DFT results

crystal, case, functional, result
gaseous ReBr3⁻, "sextet, anion of: rhenium tribromide", ωB97X-D3(BJ), Re partial atomic charge (Hirshfeld) 0.17 e; per-atom Br Hirshfeld charge -0.39 e; integrated spin density on the Re atom (Hirshfeld partitioning) 4.28; Hirshfeld ρs per Br atom 0.24
gaseous ReI4⁻, "quintet, anion of: rhenium tetraiodide", ωB97X-D3(BJ), Re partial atomic charge (Hirshfeld) 0.14 e; per-atom I Hirshfeld charge -0.28 e; integrated spin density on the Re atom (Hirshfeld partitioning) 3.26; Hirshfeld ρs per I atom 0.18
gaseous ReO3F, name: fluorotrioxorhenium, ωB97X-D3(BJ), Re partial atomic charge (Hirshfeld) 0.98 e; per-atom O Hirshfeld charge -0.27 e; F partial atomic charge (Hirshfeld) -0.17 e
gaseous ReO(OMe), name: methoxooxorhenium, ωB97X-D3(BJ), Re partial atomic charge (Hirshfeld) 0.37 e; q_Hirshfeld(terminal O on central Re) -0.30 e; Hirshfeld charge of the OMe group -0.06 e; integrated spin density on the Re atom (Hirshfeld partitioning) 1.98; Hirshfeld spin density on the terminal O of the central Re atom -0.03; Hirshfeld spin population of the methoxide ligand 0.04
gaseous ReOCl, name: chlorooxorhenium, ωB97X-D3(BJ), Re partial atomic charge (Hirshfeld) 0.37 e; O partial atomic charge (Hirshfeld) -0.25 e; Cl partial atomic charge (Hirshfeld) -0.13 e; integrated spin density on the Re atom (Hirshfeld partitioning) 1.91; integrated spin density on the O atom (Hirshfeld partitioning) 0.01; integrated spin density on the Cl atom (Hirshfeld partitioning) 0.08
gaseous ReH4⁺, "triplet, cation of: rhenium tetrahydride", ωB97X-D3(BJ), Re partial atomic charge (Hirshfeld) 0.86 e; per-atom H Hirshfeld charge 0.04 e; integrated spin density on the Re atom (Hirshfeld partitioning) 1.97; Hirshfeld ρs per H atom 0.01